GaAs (gallium arsenide), P atom occupying an As lattice site; HSE06; only stable charge state q: 0.00 e
rutile TiO2 (P42/mnm), Sn on Ti's site; r²SCAN with HSE06 band edges (remark: a further charge may be stable); only stable charge state q: 0.00 e
AlAs (aluminum arsenide), B atom occupying an Al lattice site; r²SCAN with HSE06 band edges; only stable charge state q: 0.00 e
ZnTe (zinc telluride), Mg atom occupying a Zn lattice site; HSE06; only stable charge state q: 0.00 e
zinc-blende boron phosphide, Ga atom occupying a B lattice site; DD-RSH-CAM; only stable charge state q: 0.00 e
zinc-blende GeSi (F-43m), Pb atom occupying a Si lattice site; DD-RSH-CAM; only stable charge state q: 0.00 e
zinc-blende InAs (F-43m), Y on In's site; HSE06 (remark: this method missed its lab check); only stable charge state q: 0.00 e
wurtzite GaN (P63mc), Gd on Ga's site; HSE06; only stable charge state q: 0.00 e